DFT results

Crystal; Symmetry; Case; Functional; Remark; Result; experiment
CaNb3O8; Cm; -; PBEsol; -; "lattice parameter a 13.15 angstrom; length of lattice vector b 3.897 angstrom; lattice parameter c 6.910 angstrom"; -
Au; Fm-3m; Ir_Au, site fraction 1/27; vdW-DF2; doubtful; N(E) within ~0.4 eV of EF 0.282 states/eV per atom; -
double perovskite Ba2MoNiO6; Fm-3m; neutral Li_i, calculated in a cell of 40 atoms; r2SCAN; not the ground state; "M_tot per cell 9 Bohr magnetons; maximum local spin moment 1.701 Bohr magnetons"; -
ScAl3Se4Te2; C2; -; r2SCAN; -; frequency of the highest optical mode at Γ in the computed cell 340.5 cm⁻¹; -
Hf6CoZn2; P-62m; -; PBEsol; -; formation energy from the elements -0.2 eV atom⁻¹; -
6H-BaRuO3; -; Cu_Ru (site 2 of 2), site fraction 1/6; r2SCAN; doubtful: the cells may be in different spin or electronic states, so their differences needn't come from the stated change; substitution energy E_sub -0.2 eV; -
MgAg2GeS4; I-4; (100)-oriented surface, 5.6 Å slab; r2SCAN; -; surface energy per unit area 0.4 J/m^2; -
Cu2CdSnTe4; I-42m; -; r2SCAN; -; "lattice parameter a 6.253 angstrom; lattice parameter c 12.38 angstrom"; a = 6.196 Å (tetragonal)
SnGeSSe3; P21/m; freestanding sheet, thickness 1 layer; r2SCAN+D3(BJ); -; cleavage energy 0.3 J/m^2; -
FeCo3Ge; Cmcm; (001)-oriented surface, 7.9 Å slab; r2SCAN; -; electron work function 4.7 eV; -
BaCu2Sb2; P4/nmm; -; r2SCAN+SOC; doubtful: it includes the strain energy of another functional's geometry; formation energy from the elements -0.5 eV atom⁻¹; -
MgScPt; P-62m; -; PET-OMat-S (machine-learned potential); without LO-TO splitting; top zone-centre optical mode 324 cm⁻¹; -
YLuInSc3Pd6; Imm2; -; r2SCAN+D3(BJ)-ATM; -; formation energy from the elements -0.9 eV atom⁻¹; -
PbC2N2S2; C2/c; neutral N_i, calculated in a cell of 28 atoms; TASK; -; "M_tot per cell 1 Bohr magnetons; maximum local spin moment 0.348 Bohr magnetons"; -
CsGeTaS5; P-1; (100)-oriented surface, 13.2 Å slab; HSE06; -; calculated direct gap Eg,dir 2.251 eV; -
Nb2Mo; I4/mmm; -; MACE-MPA-0 (machine-learned potential); -; formation energy from the elements -0.1 eV atom⁻¹; -